First-principles data

Within r2SCAN+rVV10, Rh2PtTl2Se6 (No. 12) is found to have a mean Bader atomic volume of thallium of 29.6 Å3, a mean Bader atomic volume of platinum of 17.9 Å3, a mean Bader atomic volume of rhodium of 15.7 Å3 and a mean Bader atomic volume of selenium of 25.5 Å3. GaCuBrCl3 (No. 1) was studied in r2SCAN+rVV10, where its mean Bader atomic volume of copper equals 14.9 Å3, its mean Bader atomic volume of gallium equals 11.4 Å3, its mean Bader atomic volume of bromine equals 33.7 Å3 and its mean Bader atomic volume of chlorine equals 29.3 Å3. Rb2HgSe2 (Ibam) was studied in r2SCAN+rVV10, where its mean Bader atomic volume of rubidium equals 30.5 Å3, its mean Bader atomic volume of mercury equals 23.8 Å3 and its mean Bader atomic volume of selenium equals 43.9 Å3. FeMnV6 (No. 123) was studied in r²SCAN, where its mean Bader atomic volume of vanadium equals 11.7 Å3, its mean Bader atomic volume of manganese equals 15.3 Å3 and its mean Bader atomic volume of iron equals 15.9 Å3. V2O2(CN2) (P-3m1) was studied in r²SCAN, where its mean Bader atomic volume of vanadium equals 8.3 Å3, its mean Bader atomic volume of carbon equals 6.1 Å3, its mean Bader atomic volume of oxygen equals 10.1 Å3 and its mean Bader atomic volume of nitrogen equals 14.1 Å3. Cs2LiCmI6 (No. 225) was studied in r2SCAN+rVV10, where its mean Bader atomic volume of cesium equals 43.0 Å3, its mean Bader atomic volume of lithium equals 4.1 Å3, its average QTAIM atomic volume of Cm equals 20.9 Å3 and its mean Bader atomic volume of iodine equals 52.4 Å3. In2Pt9Hf (No. 123) was studied in r²SCAN, where its mean Bader atomic volume of hafnium equals 11.2 Å3, its mean Bader atomic volume of platinum equals 17.4 Å3 and its mean Bader atomic volume of indium equals 12.9 Å3. Ag2TeSe (Cm) was studied in r2SCAN+rVV10, where its mean Bader atomic volume of silver equals 22.5 Å3, its mean Bader atomic volume of tellurium equals 31.9 Å3 and its mean Bader atomic volume of selenium equals 28.8 Å3. Within r²SCAN, Ca2Au6Si3 (P-62m) is found to have a mean Bader atomic volume of calcium of 13.5 Å3, a mean Bader atomic volume of gold of 24.5 Å3 and a mean Bader atomic volume of silicon of 14.2 Å3. C9H17NO3 (No. 4) was studied in r2SCAN+rVV10, where its mean Bader atomic volume of carbon equals 7.8 Å3, its mean Bader atomic volume of hydrogen equals 6.1 Å3, its mean Bader atomic volume of oxygen equals 16.8 Å3 and its mean Bader atomic volume of nitrogen equals 12.7 Å3. Within r²SCAN, AlAg2Ca2 (No. 71) is found to have a mean Bader atomic volume of calcium of 15.5 Å3, a mean Bader atomic volume of silver of 31.2 Å3 and a mean Bader atomic volume of aluminum of 26.4 Å3. Within r²SCAN, La3O3Se (R-3) is found to have a mean Bader atomic volume of lanthanum of 22.7 Å3, a mean Bader atomic volume of oxygen of 15.7 Å3 and a mean Bader atomic volume of selenium of 33.8 Å3. TaCuSi2 (P4/nmm) was studied in r²SCAN, where its mean Bader atomic volume of tantalum equals 14.1 Å3, its mean Bader atomic volume of copper equals 11.6 Å3 and its mean Bader atomic volume of silicon equals 14.9 Å3. Within r²SCAN, AuCu4Ge (No. 74) is found to have a mean Bader atomic volume of copper of 11.7 Å3, a mean Bader atomic volume of gold of 18.4 Å3 and a mean Bader atomic volume of germanium of 15.2 Å3. Within r2SCAN+rVV10, GeH4 (No. 19) is found to have a mean Bader atomic volume of germanium of 17.7 Å3 and a mean Bader atomic volume of hydrogen of 11.6 Å3. Within r²SCAN, ScNb2Rh9 (P4/mmm) is found to have a mean Bader atomic volume of scandium of 9.3 Å3, a mean Bader atomic volume of niobium of 11.8 Å3 and a mean Bader atomic volume of rhodium of 15.8 Å3.